Relaxed structures from a DFT study of Zr at the Σ7 (321)[-111] symmetric tilt grain boundary in fcc Cu

They can include metastable forms and reference structures, such as a clean host or a free molecule. Learned potentials proposed many of the starting structures, and made any amorphous part.

A periodic cell (Cu199Zr), relaxed in r2SCAN with the first 32 atoms held:
200
Lattice="8.2576 -3.8621 0 8.2576 7.7243 0 0 0 24.3917" pbc="T T T"
Cu 5.228 -0.902 0.662
Cu 3.164 2.96 0.662
Cu 9.357 2.96 0.662
Cu 7.293 6.822 0.662
Cu 3.298 0.558 1.048
Cu 9.491 0.558 1.048
Cu 7.427 4.42 1.048
Cu 13.62 4.42 1.048
Cu 9.492 -2.159 1.667
Cu 7.427 1.703 1.667
Cu 13.621 1.704 1.667
Cu 11.556 5.566 1.667
Cu 7.43 -0.774 1.836
Cu 5.365 3.088 1.836
Cu 11.559 3.088 1.836
Cu 9.494 6.95 1.836
Cu 4.968 -0.919 22.712
Cu 11.162 -0.919 22.712
Cu 9.097 2.943 22.712
Cu 15.29 2.943 22.712
Cu 6.919 -2.384 23.582
Cu 4.854 1.478 23.582
Cu 11.048 1.478 23.582
Cu 8.983 5.34 23.582
Cu 0.879 0.191 23.867
Cu 7.073 0.191 23.867
Cu 5.008 4.053 23.867
Cu 11.202 4.053 23.867
Cu 2.865 -1.233 23.986
Cu 9.059 -1.233 23.986
Cu 6.994 2.629 23.986
Cu 13.188 2.629 23.986
Cu 7.425 -3.178 2.494
Cu 5.361 0.683 2.494
Cu 11.553 0.683 2.491
Cu 9.49 4.547 2.492
Cu 5.378 -1.778 3.003
Cu 3.312 2.082 3.004
Cu 9.507 2.083 3
Cu 7.443 5.946 3.003
Cu 3.278 -0.41 3.414
Cu 9.467 -0.413 3.412
Cu 7.403 3.449 3.405
Cu 13.599 3.451 3.41
Cu 1.223 0.92 3.945
Cu 7.414 0.917 3.938
Cu 5.348 4.78 3.942
Cu 11.546 4.782 3.941
Cu 7.423 -1.531 4.374
Cu 5.357 2.33 4.374
Cu 11.553 2.332 4.372
Cu 9.491 6.197 4.371
Cu 5.339 -0.14 4.885
Cu 11.529 -0.144 4.88
Cu 9.467 3.722 4.874
Cu 15.662 3.722 4.883
Cu 7.405 5.091 5.35
Cu 3.278 1.232 5.369
Cu 9.472 1.234 5.352
Cu 13.602 5.096 5.359
Cu 3.275 -1.252 5.81
Cu 9.462 -1.255 5.812
Cu 7.4 2.606 5.797
Cu 13.596 2.61 5.804
Cu 1.21 0.114 6.309
Cu 7.402 0.113 6.3
Cu 5.333 3.972 6.303
Cu 11.531 3.977 6.301
Cu 7.388 -2.352 6.796
Cu 5.322 1.502 6.799
Cu 11.525 1.509 6.785
Cu 9.452 5.369 6.778
Cu 9.459 2.906 7.245
Cu 7.398 6.763 7.247
Cu 5.332 -0.959 7.262
Cu 3.262 2.905 7.258
Cu 9.462 0.41 7.722
Cu 7.387 4.264 7.722
Cu 13.586 4.261 7.738
Cu 3.262 0.39 7.76
Cu 9.441 -2.1 8.18
Cu 7.383 1.779 8.16
Cu 13.585 1.773 8.171
Cu 11.503 5.628 8.174
Cu 7.393 -0.701 8.716
Cu 5.325 3.141 8.705
Cu 11.518 3.145 8.689
Cu 9.456 6.987 8.696
Cu 7.36 -3.162 9.237
Cu 11.512 0.728 9.226
Cu 9.397 4.569 9.214
Cu 5.289 0.701 9.257
Cu 5.319 -1.771 9.589
Cu 3.278 2.108 9.58
Cu 9.466 2.112 9.588
Cu 7.388 5.973 9.594
Cu 3.244 -0.518 10.145
Cu 9.484 -0.473 10.05
Cu 7.367 3.414 10.072
Cu 13.553 3.361 10.104
Cu 1.184 0.883 10.5
Cu 7.341 1.031 10.497
Cu 5.29 4.794 10.517
Cu 11.405 4.763 10.496
Cu 5.433 2.432 11.474
Cu 11.616 2.407 11.458
Cu 9.543 6.246 11.465
Zr 7.465 -1.432 11.632
Cu 5.17 -0.111 11.707
Cu 11.472 -0.147 11.685
Cu 15.546 3.602 11.713
Cu 9.38 3.652 11.683
Cu 13.421 5.049 11.747
Cu 9.436 1.189 11.761
Cu 3.208 1.291 11.761
Cu 7.396 5.049 11.769
Cu 1.043 0.848 12.901
Cu 7.161 0.983 12.887
Cu 5.119 4.742 12.872
Cu 11.256 4.71 12.878
Cu 3.016 -0.588 13.217
Cu 7.101 3.348 13.329
Cu 13.282 3.289 13.276
Cu 9.262 -0.49 13.399
Cu 5.075 -1.745 13.854
Cu 3.008 2.132 13.889
Cu 9.179 2.132 13.875
Cu 7.094 5.98 13.88
Cu 7.11 -3.145 14.093
Cu 5.028 0.736 14.106
Cu 11.263 0.769 14.119
Cu 9.14 4.597 14.1
Cu 7.121 -0.691 14.685
Cu 5.043 3.161 14.728
Cu 11.23 3.164 14.734
Cu 9.171 6.995 14.719
Cu 9.143 -2.107 15.231
Cu 7.078 1.772 15.246
Cu 13.282 1.772 15.238
Cu 11.215 5.628 15.207
Cu 2.972 0.386 15.623
Cu 13.298 4.265 15.64
Cu 9.166 0.423 15.691
Cu 7.1 4.266 15.671
Cu 5.03 -0.939 16.148
Cu 11.213 -0.929 16.164
Cu 9.154 2.932 16.169
Cu 15.351 2.927 16.168
Cu 7.074 -2.34 16.592
Cu 5.004 1.514 16.6
Cu 11.211 1.526 16.614
Cu 9.145 5.38 16.605
Cu 0.894 0.13 17.102
Cu 7.08 0.127 17.108
Cu 5.018 3.992 17.114
Cu 11.217 4 17.108
Cu 2.952 -1.239 17.576
Cu 9.135 -1.242 17.587
Cu 7.074 2.619 17.598
Cu 13.271 2.627 17.59
Cu 2.943 1.246 18.022
Cu 9.136 1.251 18.046
Cu 7.075 5.109 18.039
Cu 13.271 5.112 18.028
Cu 5 -0.12 18.523
Cu 11.191 -0.119 18.533
Cu 9.132 3.746 18.532
Cu 15.327 3.745 18.526
Cu 7.068 -1.512 19.014
Cu 5.003 2.349 19.013
Cu 11.199 2.354 19.017
Cu 9.138 6.215 19.012
Cu 9.124 -2.907 19.475
Cu 7.056 0.952 19.481
Cu 13.253 0.957 19.478
Cu 11.192 4.82 19.475
Cu 2.926 -0.395 19.959
Cu 9.115 -0.398 19.967
Cu 7.053 3.464 19.97
Cu 13.249 3.468 19.965
Cu 4.994 -1.768 20.391
Cu 2.927 2.09 20.39
Cu 9.121 2.093 20.396
Cu 7.06 5.956 20.391
Cu 7.042 -3.139 20.919
Cu 4.976 0.723 20.918
Cu 11.17 0.724 20.922
Cu 9.107 4.586 20.92
Cu 7.062 -0.707 21.459
Cu 4.996 3.158 21.456
Cu 11.192 3.159 21.458
Cu 9.128 7.02 21.457
Cu 9.092 -2.098 21.8
Cu 7.025 1.765 21.803
Cu 13.221 1.766 21.8
Cu 11.156 5.63 21.798
Cu 2.91 0.5 22.334
Cu 9.102 0.5 22.335
Cu 7.037 4.364 22.334
Cu 13.231 4.364 22.335

A periodic cell (Cu199Zr), relaxed in r2SCAN with the first 32 atoms held:
200
Lattice="8.2576 -3.8621 0 8.2576 7.7243 0 0 0 24.3917" pbc="T T T"
Cu 5.228 -0.902 0.662
Cu 3.164 2.96 0.662
Cu 9.357 2.96 0.662
Cu 7.293 6.822 0.662
Cu 3.298 0.558 1.048
Cu 9.491 0.558 1.048
Cu 7.427 4.42 1.048
Cu 13.62 4.42 1.048
Cu 9.492 -2.159 1.667
Cu 7.427 1.703 1.667
Cu 13.621 1.704 1.667
Cu 11.556 5.566 1.667
Cu 7.43 -0.774 1.836
Cu 5.365 3.088 1.836
Cu 11.559 3.088 1.836
Cu 9.494 6.95 1.836
Cu 4.968 -0.919 22.712
Cu 11.162 -0.919 22.712
Cu 9.097 2.943 22.712
Cu 15.29 2.943 22.712
Cu 6.919 -2.384 23.582
Cu 4.854 1.478 23.582
Cu 11.048 1.478 23.582
Cu 8.983 5.34 23.582
Cu 0.879 0.191 23.867
Cu 7.073 0.191 23.867
Cu 5.008 4.053 23.867
Cu 11.202 4.053 23.867
Cu 2.865 -1.233 23.986
Cu 9.059 -1.233 23.986
Cu 6.994 2.629 23.986
Cu 13.188 2.629 23.986
Cu 7.425 -3.173 2.488
Cu 5.358 0.692 2.488
Cu 11.554 0.689 2.491
Cu 9.488 4.555 2.487
Cu 5.375 -1.768 2.997
Cu 3.312 2.091 3.004
Cu 9.505 2.094 2.993
Cu 7.44 5.952 3
Cu 3.273 -0.397 3.409
Cu 9.469 -0.401 3.407
Cu 7.401 3.461 3.405
Cu 13.595 3.462 3.403
Cu 1.221 0.936 3.949
Cu 7.413 0.935 3.937
Cu 5.347 4.793 3.943
Cu 11.54 4.799 3.94
Cu 7.422 -1.512 4.361
Cu 5.354 2.347 4.373
Cu 11.549 2.349 4.366
Cu 9.484 6.213 4.37
Cu 5.334 -0.116 4.873
Cu 11.529 -0.123 4.883
Cu 9.461 3.744 4.865
Cu 15.658 3.738 4.871
Cu 9.47 1.258 5.34
Cu 13.596 5.119 5.342
Cu 3.277 1.257 5.37
Cu 7.399 5.11 5.354
Cu 3.265 -1.223 5.802
Cu 9.464 -1.226 5.804
Cu 7.394 2.633 5.8
Cu 13.589 2.63 5.793
Cu 1.206 0.143 6.314
Cu 7.397 0.15 6.289
Cu 5.332 3.997 6.311
Cu 11.521 4.008 6.292
Cu 7.387 -2.322 6.761
Cu 5.324 1.54 6.802
Cu 11.518 1.542 6.784
Cu 9.441 5.402 6.781
Cu 5.317 -0.923 7.232
Cu 9.45 2.94 7.221
Cu 7.39 6.787 7.233
Cu 3.261 2.938 7.265
Cu 9.456 0.441 7.71
Cu 7.382 4.285 7.743
Cu 13.57 4.289 7.705
Cu 3.265 0.436 7.759
Cu 9.441 -2.048 8.181
Cu 7.37 1.811 8.183
Cu 13.572 1.806 8.167
Cu 11.481 5.674 8.163
Cu 7.373 -0.66 8.647
Cu 5.318 3.179 8.726
Cu 11.514 3.191 8.688
Cu 9.457 7.063 8.715
Cu 7.349 -3.138 9.15
Cu 11.49 0.767 9.233
Cu 9.407 4.611 9.214
Cu 5.299 0.747 9.267
Cu 5.266 -1.74 9.531
Cu 9.445 2.167 9.527
Cu 3.253 2.143 9.597
Cu 7.395 6.012 9.567
Cu 3.24 -0.436 10.142
Cu 9.438 -0.4 10.084
Cu 7.373 3.415 10.142
Cu 13.573 3.432 10.084
Cu 7.396 0.973 10.547
Cu 11.452 4.828 10.499
Cu 5.315 4.855 10.501
Cu 1.11 1.029 10.558
Cu 7.276 -1.477 11.008
Cu 9.526 6.287 11.272
Cu 5.42 2.445 11.4
Cu 11.718 2.492 11.457
Cu 11.517 -0.098 11.631
Cu 5.258 -0.12 11.694
Cu 9.574 1.417 11.718
Cu 9.387 3.793 11.675
Cu 15.545 3.777 11.655
Cu 3.225 1.302 11.795
Cu 7.383 5.195 11.764
Cu 13.499 5.154 11.756
Zr 9.066 -0.817 12.876
Cu 1.043 0.457 12.901
Cu 7.084 0.986 12.893
Cu 11.317 4.685 12.879
Cu 5.137 4.766 12.869
Cu 3.111 -0.646 13.188
Cu 7.136 3.366 13.237
Cu 13.358 3.324 13.266
Cu 5.095 -1.796 13.922
Cu 3.022 2.042 13.948
Cu 9.15 2.098 13.873
Cu 7.141 6.003 13.904
Cu 7.153 -3.121 14.112
Cu 11.213 0.679 14.06
Cu 9.176 4.575 14.121
Cu 5.042 0.668 14.161
Cu 5.061 3.139 14.689
Cu 11.242 3.098 14.701
Cu 7.092 -0.694 14.771
Cu 9.197 6.935 14.853
Cu 9.16 -2.165 15.242
Cu 13.289 1.741 15.215
Cu 7.086 1.767 15.231
Cu 11.233 5.572 15.22
Cu 9.175 0.349 15.618
Cu 7.118 4.242 15.643
Cu 2.986 0.331 15.665
Cu 13.311 4.209 15.658
Cu 5.019 -0.979 16.203
Cu 11.223 -0.965 16.172
Cu 9.168 2.886 16.163
Cu 15.356 2.891 16.204
Cu 7.083 -2.369 16.614
Cu 5.019 1.495 16.6
Cu 11.217 1.481 16.585
Cu 9.155 5.321 16.649
Cu 7.094 0.12 17.127
Cu 11.226 3.949 17.105
Cu 5.033 3.967 17.095
Cu 0.9 0.096 17.165
Cu 2.945 -1.281 17.601
Cu 9.145 -1.266 17.59
Cu 7.089 2.603 17.591
Cu 13.275 2.583 17.593
Cu 2.955 1.223 18.037
Cu 9.154 1.221 18.029
Cu 7.079 5.076 18.048
Cu 13.273 5.073 18.04
Cu 5.008 -0.14 18.536
Cu 11.206 -0.141 18.525
Cu 9.14 3.709 18.542
Cu 15.326 3.722 18.546
Cu 7.074 -1.529 19.02
Cu 5.014 2.333 19.011
Cu 11.206 2.324 19.012
Cu 9.133 6.184 19.044
Cu 9.129 -2.921 19.494
Cu 7.069 0.942 19.482
Cu 13.261 0.93 19.481
Cu 11.194 4.792 19.481
Cu 2.929 -0.414 19.969
Cu 9.125 -0.412 19.963
Cu 7.059 3.446 19.976
Cu 13.249 3.443 19.972
Cu 4.995 -1.787 20.396
Cu 2.935 2.08 20.394
Cu 9.128 2.075 20.398
Cu 7.057 5.939 20.403
Cu 7.043 -3.148 20.926
Cu 4.982 0.711 20.916
Cu 11.176 0.709 20.917
Cu 9.109 4.57 20.928
Cu 7.066 -0.714 21.459
Cu 5.001 3.143 21.462
Cu 11.193 3.144 21.46
Cu 9.13 7.01 21.466
Cu 9.093 -2.103 21.805
Cu 7.028 1.754 21.806
Cu 13.218 1.752 21.805
Cu 11.156 5.617 21.802
Cu 2.912 0.498 22.335
Cu 9.105 0.495 22.333
Cu 7.038 4.359 22.339
Cu 13.231 4.358 22.336

A periodic cell (Cu199Zr), relaxed in r2SCAN with the first 32 atoms held:
200
Lattice="8.2576 -3.8621 0 8.2576 7.7243 0 0 0 24.3917" pbc="T T T"
Cu 5.228 -0.902 0.662
Cu 3.164 2.96 0.662
Cu 9.357 2.96 0.662
Cu 7.293 6.822 0.662
Cu 3.298 0.558 1.048
Cu 9.491 0.558 1.048
Cu 7.427 4.42 1.048
Cu 13.62 4.42 1.048
Cu 9.492 -2.159 1.667
Cu 7.427 1.703 1.667
Cu 13.621 1.704 1.667
Cu 11.556 5.566 1.667
Cu 7.43 -0.774 1.836
Cu 5.365 3.088 1.836
Cu 11.559 3.088 1.836
Cu 9.494 6.95 1.836
Cu 4.968 -0.919 22.712
Cu 11.162 -0.919 22.712
Cu 9.097 2.943 22.712
Cu 15.29 2.943 22.712
Cu 6.919 -2.384 23.582
Cu 4.854 1.478 23.582
Cu 11.048 1.478 23.582
Cu 8.983 5.34 23.582
Cu 0.879 0.191 23.867
Cu 7.073 0.191 23.867
Cu 5.008 4.053 23.867
Cu 11.202 4.053 23.867
Cu 2.865 -1.233 23.986
Cu 9.059 -1.233 23.986
Cu 6.994 2.629 23.986
Cu 13.188 2.629 23.986
Cu 7.419 -3.18 2.485
Cu 5.36 0.68 2.492
Cu 11.552 0.679 2.493
Cu 9.486 4.537 2.481
Cu 5.372 -1.787 3.001
Cu 3.312 2.079 3.002
Cu 9.505 2.073 3
Cu 7.431 5.939 2.994
Cu 3.27 -0.419 3.409
Cu 9.466 -0.418 3.415
Cu 7.398 3.441 3.404
Cu 13.587 3.439 3.409
Cu 1.214 0.914 3.927
Cu 7.414 0.916 3.937
Cu 5.342 4.765 3.939
Cu 11.534 4.761 3.938
Cu 9.472 6.172 4.341
Cu 7.414 -1.538 4.367
Cu 5.354 2.321 4.374
Cu 11.543 2.308 4.38
Cu 5.328 -0.151 4.872
Cu 11.522 -0.156 4.887
Cu 9.456 3.691 4.866
Cu 15.643 3.711 4.863
Cu 7.39 5.073 5.344
Cu 3.27 1.218 5.356
Cu 9.468 1.209 5.373
Cu 13.585 5.069 5.355
Cu 3.248 -1.286 5.791
Cu 9.45 -1.273 5.813
Cu 7.391 2.599 5.808
Cu 13.576 2.581 5.804
Cu 1.197 0.087 6.242
Cu 7.39 0.114 6.282
Cu 11.516 3.931 6.306
Cu 5.316 3.961 6.311
Cu 9.441 5.312 6.738
Cu 7.375 -2.37 6.778
Cu 5.311 1.498 6.794
Cu 11.495 1.471 6.828
Cu 5.292 -0.985 7.208
Cu 7.373 6.746 7.211
Cu 3.236 2.881 7.253
Cu 9.441 2.862 7.255
Cu 3.257 0.354 7.722
Cu 13.573 4.225 7.736
Cu 7.364 4.25 7.742
Cu 9.425 0.334 7.8
Cu 9.43 -2.175 8.186
Cu 7.356 1.769 8.184
Cu 13.547 1.758 8.188
Cu 11.496 5.573 8.168
Cu 9.464 6.927 8.543
Cu 7.328 -0.7 8.631
Cu 5.304 3.146 8.71
Cu 11.485 3.097 8.734
Cu 7.362 -3.122 9.238
Cu 5.284 0.684 9.21
Cu 9.366 4.546 9.197
Cu 11.396 0.657 9.312
Cu 5.317 -1.774 9.531
Cu 3.278 2.056 9.524
Cu 7.384 6.02 9.546
Cu 9.391 2.092 9.592
Cu 3.279 -0.559 10.118
Cu 7.325 3.385 10.145
Cu 13.551 3.386 10.121
Cu 7.266 0.956 10.529
Cu 5.231 4.797 10.51
Cu 11.362 4.769 10.511
Zr 9.2 -0.92 10.58
Cu 1.101 0.309 10.572
Cu 11.67 2.483 11.546
Cu 5.402 2.459 11.597
Cu 5.227 -0.085 11.69
Cu 3.158 1.292 11.688
Cu 9.345 3.786 11.694
Cu 7.293 5.181 11.705
Cu 13.406 5.17 11.706
Cu 11.512 -0.094 11.77
Cu 9.51 1.382 11.791
Cu 15.48 3.793 11.752
Cu 9.383 6.248 12.238
Cu 7.19 -1.447 12.362
Cu 9.233 -2.846 12.874
Cu 7.219 0.986 12.887
Cu 13.417 0.977 12.898
Cu 11.308 4.768 12.907
Cu 3.081 -0.461 13.279
Cu 7.157 3.389 13.256
Cu 13.357 3.389 13.288
Cu 9.25 -0.406 13.364
Cu 5.09 -1.719 13.884
Cu 3.03 2.163 13.851
Cu 9.2 2.172 13.936
Cu 7.178 6.022 13.873
Cu 5.084 0.779 14.116
Cu 11.276 0.796 14.143
Cu 7.133 -3.126 14.228
Cu 9.193 4.604 14.178
Cu 5.082 3.2 14.695
Cu 11.276 3.195 14.747
Cu 9.232 7.068 14.714
Cu 7.143 -0.646 14.766
Cu 9.188 -2.045 15.246
Cu 7.111 1.822 15.243
Cu 13.324 1.813 15.233
Cu 11.248 5.674 15.234
Cu 3.015 0.449 15.648
Cu 9.2 0.453 15.714
Cu 7.133 4.295 15.661
Cu 13.32 4.296 15.679
Cu 5.054 -0.903 16.171
Cu 11.254 -0.899 16.153
Cu 15.383 2.947 16.179
Cu 9.186 2.963 16.209
Cu 7.107 -2.309 16.64
Cu 5.045 1.557 16.604
Cu 11.246 1.556 16.623
Cu 9.174 5.417 16.623
Cu 0.921 0.161 17.104
Cu 7.108 0.168 17.127
Cu 5.05 4.02 17.104
Cu 11.242 4.032 17.123
Cu 2.975 -1.204 17.593
Cu 9.168 -1.21 17.603
Cu 13.298 2.65 17.601
Cu 7.1 2.652 17.607
Cu 2.969 1.278 18.031
Cu 7.098 5.132 18.043
Cu 13.291 5.139 18.049
Cu 9.162 1.278 18.067
Cu 5.023 -0.091 18.536
Cu 11.219 -0.095 18.532
Cu 15.347 3.764 18.542
Cu 9.153 3.772 18.553
Cu 7.089 -1.487 19.03
Cu 5.023 2.373 19.019
Cu 11.219 2.376 19.025
Cu 9.155 6.239 19.021
Cu 9.142 -2.887 19.477
Cu 7.075 0.975 19.489
Cu 13.271 0.973 19.478
Cu 11.206 4.842 19.484
Cu 2.94 -0.375 19.969
Cu 9.134 -0.38 19.976
Cu 7.067 3.483 19.977
Cu 13.262 3.484 19.974
Cu 5.007 -1.752 20.398
Cu 2.943 2.107 20.394
Cu 9.136 2.11 20.408
Cu 7.072 5.968 20.398
Cu 7.051 -3.125 20.93
Cu 4.986 0.737 20.928
Cu 11.182 0.736 20.926
Cu 9.116 4.602 20.931
Cu 7.07 -0.694 21.467
Cu 5.004 3.169 21.461
Cu 11.199 3.17 21.463
Cu 9.134 7.033 21.462
Cu 9.1 -2.087 21.8
Cu 7.033 1.775 21.803
Cu 13.228 1.775 21.799
Cu 11.164 5.64 21.801
Cu 2.913 0.506 22.34
Cu 9.106 0.505 22.341
Cu 7.04 4.369 22.343
Cu 13.234 4.37 22.341

A periodic cell (Cu199Zr), relaxed in r2SCAN with the first 32 atoms held:
200
Lattice="8.2576 -3.8621 0 8.2576 7.7243 0 0 0 24.3917" pbc="T T T"
Cu 5.228 -0.902 0.662
Cu 3.164 2.96 0.662
Cu 9.357 2.96 0.662
Cu 7.293 6.822 0.662
Cu 3.298 0.558 1.048
Cu 9.491 0.558 1.048
Cu 7.427 4.42 1.048
Cu 13.62 4.42 1.048
Cu 9.492 -2.159 1.667
Cu 7.427 1.703 1.667
Cu 13.621 1.704 1.667
Cu 11.556 5.566 1.667
Cu 7.43 -0.774 1.836
Cu 5.365 3.088 1.836
Cu 11.559 3.088 1.836
Cu 9.494 6.95 1.836
Cu 4.968 -0.919 22.712
Cu 11.162 -0.919 22.712
Cu 9.097 2.943 22.712
Cu 15.29 2.943 22.712
Cu 6.919 -2.384 23.582
Cu 4.854 1.478 23.582
Cu 11.048 1.478 23.582
Cu 8.983 5.34 23.582
Cu 0.879 0.191 23.867
Cu 7.073 0.191 23.867
Cu 5.008 4.053 23.867
Cu 11.202 4.053 23.867
Cu 2.865 -1.233 23.986
Cu 9.059 -1.233 23.986
Cu 6.994 2.629 23.986
Cu 13.188 2.629 23.986
Cu 7.433 -3.183 2.492
Cu 5.368 0.68 2.493
Cu 11.561 0.68 2.491
Cu 9.497 4.541 2.494
Cu 5.388 -1.786 3.002
Cu 3.325 2.076 3.001
Cu 9.517 2.077 3.002
Cu 7.454 5.937 3.004
Cu 3.292 -0.421 3.409
Cu 9.484 -0.419 3.407
Cu 7.421 3.441 3.414
Cu 13.614 3.443 3.408
Cu 1.242 0.905 3.937
Cu 7.434 0.908 3.941
Cu 5.371 4.768 3.939
Cu 11.563 4.766 3.937
Cu 7.446 -1.543 4.367
Cu 5.384 2.318 4.373
Cu 11.575 2.32 4.367
Cu 9.511 6.178 4.374
Cu 5.366 -0.158 4.882
Cu 11.56 -0.155 4.873
Cu 9.495 3.704 4.883
Cu 15.688 3.705 4.876
Cu 3.311 1.212 5.354
Cu 9.502 1.216 5.356
Cu 7.438 5.075 5.362
Cu 13.632 5.078 5.356
Cu 3.308 -1.28 5.799
Cu 9.5 -1.273 5.793
Cu 7.438 2.588 5.811
Cu 13.63 2.592 5.796
Cu 1.245 0.088 6.297
Cu 7.441 0.091 6.302
Cu 5.378 3.952 6.301
Cu 11.569 3.957 6.301
Cu 7.435 -2.377 6.778
Cu 5.372 1.479 6.79
Cu 11.564 1.49 6.771
Cu 9.499 5.341 6.795
Cu 3.311 2.874 7.229
Cu 7.444 6.739 7.246
Cu 5.376 -0.988 7.255
Cu 9.508 2.878 7.257
Cu 3.308 0.356 7.721
Cu 9.506 0.369 7.73
Cu 13.637 4.236 7.732
Cu 7.446 4.228 7.75
Cu 9.497 -2.118 8.158
Cu 7.44 1.738 8.181
Cu 13.634 1.752 8.153
Cu 11.565 5.603 8.177
Cu 7.443 -0.754 8.693
Cu 5.385 3.101 8.692
Cu 11.577 3.118 8.694
Cu 9.513 6.971 8.697
Cu 7.42 -3.191 9.211
Cu 5.342 0.664 9.225
Cu 11.563 0.672 9.169
Cu 9.491 4.536 9.253
Cu 3.317 2.048 9.54
Cu 5.387 -1.802 9.6
Cu 9.527 2.056 9.588
Cu 7.459 5.935 9.58
Cu 3.31 -0.519 10.113
Cu 9.497 -0.515 10.104
Cu 7.453 3.322 10.134
Cu 13.63 3.349 10.105
Cu 1.233 0.901 10.486
Cu 7.396 0.876 10.502
Cu 5.407 4.763 10.454
Cu 11.569 4.755 10.516
Cu 7.503 -1.533 11.281
Cu 5.477 2.347 11.335
Cu 11.664 2.315 11.309
Cu 9.642 6.242 11.377
Cu 11.571 -0.215 11.516
Cu 15.638 3.642 11.634
Cu 5.307 -0.223 11.672
Cu 9.499 3.632 11.667
Cu 3.325 1.228 11.76
Cu 9.458 1.196 11.793
Cu 7.548 5.074 11.773
Cu 13.652 5.053 11.81
Cu 0.954 0.835 12.825
Cu 5.199 4.801 12.765
Cu 7.136 0.901 12.86
Cu 11.291 4.774 12.865
Cu 8.968 -0.667 13.183
Cu 2.904 -0.56 13.24
Cu 6.965 3.302 13.206
Cu 13.152 3.283 13.281
Cu 7.044 6.066 13.831
Cu 4.96 -1.692 13.866
Zr 11.144 0.859 13.939
Cu 2.86 2.077 13.853
Cu 8.983 2.274 13.861
Cu 7.016 -3.06 14.001
Cu 4.95 0.777 14.035
Cu 9.088 4.705 13.999
Cu 6.994 -0.665 14.724
Cu 4.983 3.17 14.68
Cu 9.093 7.072 14.719
Cu 11.113 3.33 14.799
Cu 9.056 -2.063 15.204
Cu 6.992 1.783 15.22
Cu 13.268 1.828 15.246
Cu 11.141 5.722 15.234
Cu 2.909 0.44 15.649
Cu 9.051 0.419 15.646
Cu 7.059 4.288 15.58
Cu 13.245 4.311 15.636
Cu 15.315 2.976 16.148
Cu 4.958 -0.9 16.164
Cu 11.148 -0.91 16.153
Cu 9.081 2.946 16.172
Cu 7.02 -2.311 16.592
Cu 4.944 1.546 16.592
Cu 11.142 1.574 16.635
Cu 9.087 5.403 16.58
Cu 0.85 0.167 17.105
Cu 7.007 0.158 17.12
Cu 4.961 4.023 17.074
Cu 11.163 4.046 17.142
Cu 2.897 -1.207 17.594
Cu 9.085 -1.214 17.581
Cu 7.015 2.653 17.571
Cu 13.225 2.66 17.583
Cu 2.901 1.269 18.041
Cu 9.084 1.267 18.037
Cu 7.029 5.131 17.995
Cu 13.228 5.141 18.032
Cu 4.949 -0.092 18.537
Cu 11.151 -0.099 18.523
Cu 9.084 3.764 18.529
Cu 15.285 3.764 18.518
Cu 7.033 -1.49 19.013
Cu 4.966 2.378 19.004
Cu 11.161 2.378 19.036
Cu 9.095 6.23 19.005
Cu 9.089 -2.889 19.472
Cu 7.023 0.978 19.474
Cu 13.221 0.975 19.458
Cu 11.155 4.84 19.488
Cu 2.891 -0.383 19.976
Cu 9.088 -0.381 19.967
Cu 7.023 3.485 19.954
Cu 13.22 3.483 19.961
Cu 4.97 -1.753 20.393
Cu 2.902 2.106 20.392
Cu 9.095 2.105 20.393
Cu 7.033 5.963 20.381
Cu 7.022 -3.13 20.916
Cu 4.957 0.739 20.925
Cu 11.151 0.732 20.918
Cu 9.084 4.596 20.922
Cu 4.984 3.171 21.449
Cu 7.05 -0.694 21.456
Cu 11.178 3.167 21.465
Cu 9.11 7.029 21.453
Cu 9.076 -2.092 21.8
Cu 7.015 1.777 21.797
Cu 13.209 1.773 21.795
Cu 11.141 5.633 21.806
Cu 2.899 0.505 22.337
Cu 9.094 0.504 22.337
Cu 7.028 4.365 22.333
Cu 13.223 4.366 22.333
